With HSE06 hybrid DFT, we obtain for Al$_2$Ti$_3$ (#166) (remark: doubtful) a density of states within about 0.2 eV of the Fermi level of 0.309 states/eV per atom, a spin polarisation near the Fermi level of -25.98 % and a largest spin moment on one atom of 0.886 μB.
With BLYP, we obtain for Ti4CuC2Sb (P-6m2) a density of states within about 0.2 eV of the Fermi level of 0.761 states/eV per atom.
Calculations on B19 titanium nickelide with GGA-PBEsol (remark: doubtful: it relaxed to a cell whose proportions differ from the given one's by over 8%) yield a density of states within about 0.2 eV of the Fermi level of 1.067 states/eV per atom and a mean Fermi velocity of 2.824 10⁵ m/s.
Calculations on AlMoRu (#107) with HSE06 hybrid DFT yield a density of states within about 0.2 eV of the Fermi level of 0.394 states/eV per atom and a mean Fermi velocity of 5.565 10⁵ m/s.
With DFT-LDA, we obtain for HfSe$_2$Te$_2$Ti (#10) (-1% strain applied along the [010] axis) a density of states within about 0.2 eV of the Fermi level of 0.313 states/eV per atom, an energy relative to the unstrained cell of 0.716 meV/atom and a uniaxial stress, positive in tension of -0.718 GPa.
With optB88-vdW, we obtain for AgIn (#194) a density of states within about 0.2 eV of the Fermi level of 0.452 states/eV per atom and a mean Fermi velocity of 10.19 10⁵ m/s.
With r2SCAN meta-GGA, we obtain for InNb$_3$ (#223) a density of states within about 0.2 eV of the Fermi level of 1.483 states/eV per atom.
Calculations on VMoAs2 (P-3m1) with optB88-vdW yield a density of states within about 0.2 eV of the Fermi level of 0.629 states/eV per atom and a mean Fermi velocity of 3.053 10⁵ m/s.
With GGA-PBEsol, we obtain for Cu3WAs2 (P-4m2) a density of states within about 0.2 eV of the Fermi level of 0.305 states/eV per atom, a shear modulus (Hill average) of 39.22 GPa, a Young's modulus (Hill average) of 108.2 GPa, an elastic constant C11 of 181.8 GPa, an elastic constant C12 of 117.7 GPa and an elastic constant C13 of 122.6 GPa.
Calculations on LiPtSnZn (#216) with r2SCAN meta-GGA yield a density of states within about 0.2 eV of the Fermi level of 0.252 states/eV per atom and a mean Fermi velocity of 10.35 10⁵ m/s.
With r2SCAN meta-GGA, we obtain for HfSn$_2$ (#140) a density of states within about 0.2 eV of the Fermi level of 0.452 states/eV per atom.
Calculations on Ag$_3$AuSc$_4$ (#123) with r²SCAN+SOC yield a density of states within about 0.2 eV of the Fermi level of 0.688 states/eV per atom.
Calculations on CSe$_2$TaV (#156) with OFR2 yield a density of states within about 0.2 eV of the Fermi level of 0.232 states/eV per atom.
With r²SCAN+SOC, we obtain for Ba2N (P4/nmm) (remark: doubtful) a density of states within about 0.2 eV of the Fermi level of 0.519 states/eV per atom.
Calculations on ClSeV (#12) with GGA-PBEsol yield a density of states within about 0.2 eV of the Fermi level of 0.535 states/eV per atom, a spin polarisation near the Fermi level of -31.20 % and a largest spin moment on one atom of 0.466 μB.
Calculations on IrMo$_3$ (#223) with SCAN yield a density of states within about 0.2 eV of the Fermi level of 0.975 states/eV per atom.
With HSE06 hybrid DFT, we obtain for Ga$_2$N (#186) a density of states within about 0.2 eV of the Fermi level of 0.124 states/eV per atom.
Calculations on C$_4$Ti$_2$VW (#25) (using the WMo$_2$VC$_4$ cell parameters) with r2SCAN meta-GGA yield a density of states within about 0.2 eV of the Fermi level of 0.797 states/eV per atom.
Calculations on CGe$_4$Si (#119) (external pressure of 3 GPa) with GGA-PBEsol yield a density of states within about 0.2 eV of the Fermi level of 0.083 states/eV per atom.
With mBEEF, we obtain for C$_3$Ge$_5$ (#160) a density of states within about 0.2 eV of the Fermi level of 0.174 states/eV per atom.
With r²SCAN-L, we obtain for GaPdRuZr (#216) (using the ZrRuCoGa cell parameters) a density of states within about 0.2 eV of the Fermi level of 0.651 states/eV per atom and a mean Fermi velocity of 3.919 10⁵ m/s.
With r²SCAN+rVV10, we obtain for InIrRhTi (#216) a density of states within about 0.2 eV of the Fermi level of 0.887 states/eV per atom and a mean Fermi velocity of 2.762 10⁵ m/s.
With PBEsol+D3(BJ), we obtain for Al$_3$BaMg (#119) (+1% strain applied along the [100] axis) a density of states within about 0.2 eV of the Fermi level of 0.353 states/eV per atom, an energy relative to the unstrained cell of 0.594 meV/atom and a uniaxial stress, positive in tension of 0.763 GPa.
Calculations on HfZrIn (P4/nmm) with LDA (VWN) yield a density of states within about 0.2 eV of the Fermi level of 0.932 states/eV per atom.